Hf2In3 intermetallic [Fdd2] / DFT-r2SCAN / ρλ along the worst axis: 29.2 ×10⁻¹⁶ Ω m²
La2Pd9Ag intermetallic [P4/mmm] / DFT-r2SCAN / ρλ along the worst axis: 22.5 ×10⁻¹⁶ Ω m²
FePd5Au2 intermetallic [I4/mmm] / DFT-r2SCAN / ρλ along the worst axis: 12.2 ×10⁻¹⁶ Ω m² / spin polarization of the current: 53 %
LaNiO3 (lanthanum nickel oxide) [Pnma] / r²SCAN+U / ρλ along the worst axis: 38.6 ×10⁻¹⁶ Ω m² / spin polarization of the current: 100 %
SrAu5Al2 intermetallic [Immm] / DFT-r2SCAN / ρλ along the worst axis: 19.8 ×10⁻¹⁶ Ω m²
CaAuInGa intermetallic [Cmc21] / DFT-r2SCAN / ρλ along the worst axis: 30.4 ×10⁻¹⁶ Ω m²
Cs5Cd2Tl11 intermetallic [Amm2] / DFT-r2SCAN / ρλ along the worst axis: 527 ×10⁻¹⁶ Ω m²
Ni5SiS2 [I4/mmm] / r²SCAN+rVV10 / ρλ along the worst axis: 240 ×10⁻¹⁶ Ω m²
V2W3Mo2 intermetallic [C2/m] / DFT-r2SCAN / ρλ along the worst axis: 9.63 ×10⁻¹⁶ Ω m²
Y3AsS2 [Immm] / DFT-r2SCAN / ρλ along the worst axis: 14.6 ×10⁻¹⁶ Ω m²
NpNiSi3 [I4mm] / DFT-r2SCAN / ρλ along the worst axis: 37.3 ×10⁻¹⁶ Ω m² / spin polarization of the current: -24 %
YbPtIn2 intermetallic [Cmcm] / DFT-r2SCAN / ρλ along the worst axis: 16.9 ×10⁻¹⁶ Ω m²
NbMnIr6 intermetallic [P-6m2] / DFT-r2SCAN / ρλ along the worst axis: 15.6 ×10⁻¹⁶ Ω m²
HfTiIn2 intermetallic [P4/mmm] / DFT-r2SCAN / ρλ along the worst axis: 35.9 ×10⁻¹⁶ Ω m²
MnAl5 [P-62m] / DFT-r2SCAN / ρλ along the worst axis: 17.1 ×10⁻¹⁶ Ω m²
HfTi2Ru intermetallic [Immm] / DFT-r2SCAN / ρλ along the worst axis: 15.2 ×10⁻¹⁶ Ω m²